Relaxed structures from a DFT study of these cases:
- MoCl5 adsorbed on a full inhibitor layer of phenol (bound by phenol → C6H5O* + ½ H2; 5.6 per nm²) on bare TiN(100)
- the reaction MoCl5 → MoCl4* + Cl* at a full inhibitor layer of phenol (bound by phenol → C6H5O* + ½ H2; 5.6 per nm²) on bare TiN(100)
- the reaction [C6H5O]* + MoCl5 → Cl* + [C6H5O]MoCl4 at a full inhibitor layer of phenol (bound by phenol → C6H5O* + ½ H2; 5.6 per nm²) on bare TiN(100)
- MoCl5 adsorbed on a full inhibitor layer of phenol (bound by phenol → C6H5O* + ½ H2; 5.6 per nm²), less one molecule per cell, on bare TiN(100)
- the reaction MoCl5 → MoCl4* + Cl* at a full inhibitor layer of phenol (bound by phenol → C6H5O* + ½ H2; 5.6 per nm²), less one molecule per cell, on bare TiN(100)
- the reaction [C6H5O]* + MoCl5 → Cl* + [C6H5O]MoCl4 at a full inhibitor layer of phenol (bound by phenol → C6H5O* + ½ H2; 5.6 per nm²), less one molecule per cell, on bare TiN(100)

They can include metastable forms and reference structures, such as a clean host or a free molecule. Learned potentials proposed many of the starting structures, and made any amorphous part.

A slab (C54Cl5H45MoN80O9Ti80, net moment 3 μB), relaxed in r2SCAN+rVV10 with the first 80 atoms held:
274
Lattice="13.3585 0 0 0 13.3585 0 0 0 30" pbc="T T F"
N 0 0 6
N 6.679 0 6
Ti 4.676 0.668 6
Ti 11.355 0.668 6
N 2.672 1.336 6
N 9.351 1.336 6
Ti 0.668 2.004 6
Ti 7.347 2.004 6
N 5.343 2.672 6
N 12.023 2.672 6
Ti 3.34 3.34 6
Ti 10.019 3.34 6
N 1.336 4.008 6
N 8.015 4.008 6
Ti 6.011 4.676 6
Ti 12.691 4.676 6
N 4.008 5.343 6
N 10.687 5.343 6
Ti 2.004 6.011 6
Ti 8.683 6.011 6
N 0 6.679 6
N 6.679 6.679 6
Ti 4.676 7.347 6
Ti 11.355 7.347 6
N 2.672 8.015 6
N 9.351 8.015 6
Ti 0.668 8.683 6
Ti 7.347 8.683 6
N 5.343 9.351 6
N 12.023 9.351 6
Ti 3.34 10.019 6
Ti 10.019 10.019 6
N 1.336 10.687 6
N 8.015 10.687 6
Ti 6.011 11.355 6
Ti 12.691 11.355 6
N 4.008 12.023 6
N 10.687 12.023 6
Ti 2.004 12.691 6
Ti 8.683 12.691 6
Ti 0 0 8.112
Ti 6.679 0 8.112
N 4.676 0.668 8.112
N 11.355 0.668 8.112
Ti 2.672 1.336 8.112
Ti 9.351 1.336 8.112
N 0.668 2.004 8.112
N 7.347 2.004 8.112
Ti 5.343 2.672 8.112
Ti 12.023 2.672 8.112
N 3.34 3.34 8.112
N 10.019 3.34 8.112
Ti 1.336 4.008 8.112
Ti 8.015 4.008 8.112
N 6.011 4.676 8.112
N 12.691 4.676 8.112
Ti 4.008 5.343 8.112
Ti 10.687 5.343 8.112
N 2.004 6.011 8.112
N 8.683 6.011 8.112
Ti 0 6.679 8.112
Ti 6.679 6.679 8.112
N 4.676 7.347 8.112
N 11.355 7.347 8.112
Ti 2.672 8.015 8.112
Ti 9.351 8.015 8.112
N 0.668 8.683 8.112
N 7.347 8.683 8.112
Ti 5.343 9.351 8.112
Ti 12.023 9.351 8.112
N 3.34 10.019 8.112
N 10.019 10.019 8.112
Ti 1.336 10.687 8.112
Ti 8.015 10.687 8.112
N 6.011 11.355 8.112
N 12.691 11.355 8.112
Ti 4.008 12.023 8.112
Ti 10.687 12.023 8.112
N 2.004 12.691 8.112
N 8.683 12.691 8.112
N 6.682 0.002 10.235
Ti 4.682 0.668 10.229
Ti 11.374 0.683 10.23
N 2.672 1.337 10.237
Ti 0.655 2.005 10.237
Ti 7.345 2.023 10.24
N 12.02 2.675 10.248
Ti 3.352 3.339 10.228
Ti 10.017 3.327 10.246
Ti 6.027 4.663 10.245
Ti 12.699 4.655 10.229
N 4.012 5.342 10.235
Ti 2 6.018 10.221
Ti 8.658 5.995 10.231
N 13.355 6.677 10.231
Ti 4.679 7.341 10.227
Ti 11.361 7.366 10.223
N 9.348 8.008 10.233
Ti 0.662 8.688 10.221
Ti 7.349 8.688 10.223
N 5.34 9.349 10.233
Ti 3.338 10.022 10.222
Ti 10.017 10.018 10.221
N 1.335 10.69 10.232
Ti 6.008 11.352 10.222
Ti 12.688 11.353 10.225
N 10.688 12.027 10.233
Ti 2.001 12.695 10.227
Ti 8.68 12.683 10.222
N 0.002 0 10.265
N 9.352 1.33 10.276
N 5.348 2.67 10.261
N 1.342 4.006 10.264
N 8.023 4.003 10.253
N 10.686 5.345 10.277
N 6.675 6.677 10.27
N 2.67 8.018 10.26
N 12.02 9.357 10.255
N 8.013 10.685 10.257
N 4.006 12.024 10.268
Ti 2.679 1.332 12.214
Ti 4.013 5.349 12.222
Ti 13.352 6.692 12.22
Ti 9.351 8.018 12.215
Ti 5.335 9.352 12.212
Ti 1.329 10.689 12.211
Ti 10.69 12.012 12.209
Ti 6.674 13.35 12.213
N 11.362 0.647 12.297
N 4.678 0.664 12.327
N 0.688 1.999 12.314
N 7.342 1.978 12.308
Ti 12.019 2.685 12.346
N 3.364 3.329 12.295
N 10.029 3.335 12.302
N 6.004 4.675 12.331
N 12.706 4.697 12.299
N 2.008 6.022 12.281
N 8.68 6.03 12.307
N 4.659 7.355 12.316
N 11.355 7.365 12.305
N 0.646 8.698 12.294
N 7.345 8.691 12.295
N 3.334 10.016 12.308
N 10.015 10.02 12.307
N 6.009 11.35 12.312
N 12.69 11.356 12.314
N 2.003 12.691 12.315
N 8.677 12.667 12.296
Ti 8.036 4 12.353
Ti 10.692 5.362 12.369
Ti 9.359 1.295 12.548
Ti 0.003 -0.001 12.627
Ti 1.359 4.021 12.562
Ti 6.681 6.696 12.592
Ti 2.649 8.016 12.559
Ti 12.011 9.351 12.622
Ti 8.014 10.679 12.601
Ti 4.003 12.013 12.583
Ti 5.343 2.67 12.665
O 1.598 4.109 14.336
O 9.372 1.092 14.375
O 6.624 6.862 14.38
O 2.404 8.024 14.354
O 11.93 9.367 14.419
O 8.045 10.644 14.405
O 3.978 11.936 14.391
O 0.025 13.338 14.432
O 5.319 2.646 14.463
H 0.197 6.478 14.609
Cl 12.032 2.779 14.733
Cl 8.177 3.889 14.747
H 4.07 5.155 14.669
Cl 10.766 5.713 14.859
H 7.011 0.343 15.205
H 4.571 8.206 15.342
H 10.138 11.908 15.32
H 3.702 0.863 15.39
H 9.838 8.152 15.447
C 2.198 4.41 15.495
C 0.573 6.975 15.504
C 1.7 7.791 15.47
H 1.635 11.597 15.481
C 9.005 1.014 15.638
H 1.539 1.773 15.602
C 3.467 4.981 15.562
C 6.437 7.185 15.665
C 11.681 9.221 15.73
C 8.369 10.757 15.7
C 3.763 11.678 15.684
C 0.097 0.197 15.755
C 5.136 2.399 15.775
C 7.722 0.596 15.987
C 5.308 7.898 16.076
C 9.505 11.465 16.084
C 4.227 1.419 16.157
Mo 10.22 3.694 16.211
C 10.548 8.535 16.169
C 2.466 11.54 16.173
H 5.841 11.742 16.155
H 12.021 12.048 16.195
C 0.957 1.157 16.276
H 8.247 6.223 16.26
H 0.099 10.25 16.294
H 10.985 1.335 16.435
H 6.691 9.631 16.358
H 6.531 3.878 16.468
H 0.493 3.766 16.582
C 7.375 6.761 16.603
H 2.971 9.059 16.576
C 4.847 11.603 16.554
C 12.674 12.794 16.618
C 9.925 1.346 16.665
C 1.491 4.163 16.663
C 13.34 6.674 16.72
C 2.16 8.358 16.654
C 12.567 9.758 16.656
C 7.557 10.187 16.67
C 5.831 3.112 16.753
C 4.009 5.262 16.803
H 12.488 6.014 16.751
H 5.015 5.633 16.871
C 7.369 0.503 17.319
C 5.125 8.137 17.433
C 9.781 11.619 17.427
C 4.017 1.16 17.503
C 10.351 8.336 17.523
C 2.268 11.336 17.531
H 6.374 0.168 17.571
C 1.028 1.339 17.646
H 10.63 12.201 17.724
H 3.319 0.388 17.784
H 4.269 8.689 17.779
Cl 11.88 3.703 17.908
C 2.034 4.473 17.895
C 0.514 7.152 17.906
H 9.489 7.777 17.854
C 1.599 8.014 17.868
H 1.261 11.237 17.907
C 4.637 11.386 17.905
C 9.528 1.262 18.011
H 1.689 2.096 18.037
Cl 8.78 4.322 17.971
C 3.3 5.024 17.971
C 7.151 6.979 17.953
C 12.325 9.604 18.01
C 7.848 10.352 18.017
C 12.78 12.97 17.991
C 5.609 2.847 18.092
C 8.252 0.86 18.336
C 6.022 7.661 18.374
C 8.959 11.077 18.401
C 3.346 11.255 18.404
C 0.275 0.567 18.515
C 4.697 1.875 18.48
C 11.232 8.875 18.451
H 5.49 11.339 18.57
H 7.863 6.598 18.672
H 13.03 10.007 18.728
H 12.209 12.34 18.663
H 10.254 1.519 18.772
H 6.165 3.417 18.828
H 1.441 4.301 18.787
H 0.066 6.858 18.846
H 2.006 8.434 18.783
H 7.208 9.891 18.756
H 3.752 5.258 18.928
H 7.934 0.81 19.37
H 5.842 7.831 19.43
H 9.196 11.219 19.449
H 4.519 1.668 19.529
H 11.063 8.724 19.511
H 3.178 11.103 19.463
H 0.347 0.717 19.585

A slab (C48ClH40N80O8Ti80), relaxed in r2SCAN+rVV10 with the first 80 atoms held:
257
Lattice="13.3585 0 0 0 13.3585 0 0 0 30" pbc="T T F"
N 0 0 6
N 6.679 0 6
Ti 4.676 0.668 6
Ti 11.355 0.668 6
N 2.672 1.336 6
N 9.351 1.336 6
Ti 0.668 2.004 6
Ti 7.347 2.004 6
N 5.343 2.672 6
N 12.023 2.672 6
Ti 3.34 3.34 6
Ti 10.019 3.34 6
N 1.336 4.008 6
N 8.015 4.008 6
Ti 6.011 4.676 6
Ti 12.691 4.676 6
N 4.008 5.343 6
N 10.687 5.343 6
Ti 2.004 6.011 6
Ti 8.683 6.011 6
N 0 6.679 6
N 6.679 6.679 6
Ti 4.676 7.347 6
Ti 11.355 7.347 6
N 2.672 8.015 6
N 9.351 8.015 6
Ti 0.668 8.683 6
Ti 7.347 8.683 6
N 5.343 9.351 6
N 12.023 9.351 6
Ti 3.34 10.019 6
Ti 10.019 10.019 6
N 1.336 10.687 6
N 8.015 10.687 6
Ti 6.011 11.355 6
Ti 12.691 11.355 6
N 4.008 12.023 6
N 10.687 12.023 6
Ti 2.004 12.691 6
Ti 8.683 12.691 6
Ti 0 0 8.112
Ti 6.679 0 8.112
N 4.676 0.668 8.112
N 11.355 0.668 8.112
Ti 2.672 1.336 8.112
Ti 9.351 1.336 8.112
N 0.668 2.004 8.112
N 7.347 2.004 8.112
Ti 5.343 2.672 8.112
Ti 12.023 2.672 8.112
N 3.34 3.34 8.112
N 10.019 3.34 8.112
Ti 1.336 4.008 8.112
Ti 8.015 4.008 8.112
N 6.011 4.676 8.112
N 12.691 4.676 8.112
Ti 4.008 5.343 8.112
Ti 10.687 5.343 8.112
N 2.004 6.011 8.112
N 8.683 6.011 8.112
Ti 0 6.679 8.112
Ti 6.679 6.679 8.112
N 4.676 7.347 8.112
N 11.355 7.347 8.112
Ti 2.672 8.015 8.112
Ti 9.351 8.015 8.112
N 0.668 8.683 8.112
N 7.347 8.683 8.112
Ti 5.343 9.351 8.112
Ti 12.023 9.351 8.112
N 3.34 10.019 8.112
N 10.019 10.019 8.112
Ti 1.336 10.687 8.112
Ti 8.015 10.687 8.112
N 6.011 11.355 8.112
N 12.691 11.355 8.112
Ti 4.008 12.023 8.112
Ti 10.687 12.023 8.112
N 2.004 12.691 8.112
N 8.683 12.691 8.112
N 6.681 0.006 10.236
Ti 4.679 0.661 10.232
Ti 11.396 0.657 10.213
N 2.677 1.334 10.235
N 9.349 1.329 10.249
Ti 0.677 2.007 10.22
Ti 7.317 2.038 10.226
N 12.021 2.673 10.231
Ti 3.343 3.34 10.229
Ti 9.995 3.347 10.216
Ti 6.035 4.661 10.241
Ti 12.732 4.662 10.214
N 4.015 5.342 10.24
N 10.689 5.351 10.245
Ti 2.002 6.019 10.224
Ti 8.638 6.004 10.222
N 13.357 6.68 10.232
Ti 4.679 7.345 10.225
Ti 11.362 7.38 10.225
N 9.349 8.01 10.234
Ti 0.674 8.68 10.231
Ti 7.357 8.698 10.229
N 5.344 9.35 10.236
Ti 3.339 10.02 10.226
Ti 10.021 10.023 10.227
N 1.337 10.686 10.239
Ti 12.687 11.341 10.23
Ti 6.006 11.356 10.226
N 10.688 12.027 10.234
Ti 2.003 12.69 10.23
Ti 8.669 12.661 10.223
N 5.337 2.672 10.275
N 1.347 4.007 10.262
N 8.016 4.008 10.269
N 6.672 6.681 10.276
N 2.673 8.016 10.262
N 12.024 9.355 10.269
N 8.015 10.685 10.267
N 4.007 12.022 10.267
N 0.008 13.354 10.267
Ti 2.674 1.335 12.218
Ti 9.364 1.355 12.226
Ti 12.034 2.668 12.214
Ti 4 5.342 12.22
Ti 10.681 5.326 12.218
Ti 0.003 6.679 12.222
Ti 9.345 8.023 12.228
Ti 5.347 9.355 12.218
Ti 1.332 10.683 12.225
Ti 10.691 12.029 12.221
Ti 6.676 13.355 12.222
N 4.674 0.659 12.323
N 11.345 0.674 12.335
N 0.675 2.008 12.301
N 7.35 1.989 12.333
N 3.335 3.341 12.318
N 10.05 3.331 12.304
N 6.003 4.669 12.328
N 12.684 4.679 12.324
N 2.006 6.008 12.309
N 8.693 6.028 12.319
N 11.36 7.334 12.319
N 4.661 7.353 12.302
N 0.658 8.687 12.32
N 7.351 8.699 12.316
N 3.338 10.012 12.311
N 10.014 10.023 12.31
N 12.69 11.35 12.329
N 6.018 11.355 12.317
N 2.009 12.689 12.324
N 8.693 12.702 12.321
Ti 8.029 4.005 12.439
Ti 13.356 0.008 12.556
Ti 5.338 2.667 12.617
Ti 1.331 4.005 12.579
Ti 6.673 6.682 12.567
Ti 2.676 8.014 12.585
Ti 12.005 9.342 12.579
Ti 8.026 10.701 12.578
Ti 4.006 12.01 12.591
O 13.319 0.079 14.372
O 5.233 2.604 14.429
O 1.27 3.991 14.399
O 6.519 6.776 14.357
H 10.088 7.264 14.396
O 2.588 7.971 14.387
O 11.817 9.302 14.413
O 8.059 10.793 14.421
O 3.988 11.884 14.4
H 7.796 0.077 14.562
H 12.01 3.944 14.716
H 0.103 7.11 14.709
Cl 8.363 3.971 14.783
H 1.454 11.576 14.994
H 11.145 12.109 15.038
H 3.208 1.035 15.07
C 10.216 7.777 15.345
C 11.123 8.841 15.459
C 7.976 11.519 15.541
C 7.797 12.907 15.511
C 12.767 0.062 15.586
C 12.59 3.935 15.634
C 0.63 3.971 15.573
C 6.105 6.936 15.612
C 0.667 7.286 15.624
C 1.982 7.751 15.561
C 3.517 11.558 15.609
C 4.863 2.278 15.674
H 5.214 4.998 15.715
H 6.833 8.935 15.717
C 2.142 11.424 15.821
C 11.603 12.692 15.835
C 3.766 1.446 15.908
C 5.448 5.897 16.27
H 8.884 6.441 16.347
C 6.369 8.133 16.275
H 0.919 1.329 16.408
C 9.563 7.277 16.465
H 5.466 11.541 16.497
C 0.033 0.75 16.627
H 7.566 1.34 16.637
H 6.455 3.397 16.559
C 7.673 0.267 16.69
H 2.459 4.029 16.69
C 2.684 8 16.737
H 3.695 8.379 16.668
C 11.347 9.396 16.721
C 4.406 11.415 16.676
C 5.594 2.774 16.759
C 1.377 3.993 16.753
H 8.292 9.823 16.814
H 12.067 10.197 16.808
C 8.069 10.88 16.783
H 10.864 3.892 16.891
C 11.948 3.922 16.863
H 12.403 6.712 16.892
C 0.061 7.082 16.852
C 1.664 11.189 17.102
C 11.079 12.656 17.118
C 3.421 1.108 17.209
H 0.596 11.115 17.267
H 10.185 12.081 17.304
H 2.597 0.428 17.382
C 5.152 6.024 17.618
C 6.074 8.245 17.626
C 9.795 7.836 17.717
C 10.687 8.899 17.833
C 12.875 0.682 17.909
C 3.912 11.177 17.95
C 7.684 12.976 17.919
C 12.69 3.946 18.038
C 0.722 3.979 17.973
C 0.759 7.335 18.027
C 2.07 7.788 17.961
C 7.893 11.602 17.955
C 5.222 2.448 18.054
H 4.654 5.207 18.129
H 6.301 9.17 18.143
C 2.543 11.075 18.173
C 11.713 13.319 18.162
C 4.137 1.611 18.287
C 5.49 7.184 18.31
H 9.282 7.448 18.588
H 0.025 1.203 18.711
H 7.556 0.183 18.834
H 10.885 9.341 18.804
H 4.608 11.094 18.778
H 5.799 2.841 18.884
H 1.308 4.002 18.886
H 2.626 7.991 18.869
H 7.954 11.082 18.907
H 12.188 3.93 18.998
H 0.278 7.17 18.984
H 2.16 10.899 19.17
H 11.3 13.273 19.162
H 3.858 1.336 19.297
H 5.268 7.272 19.367
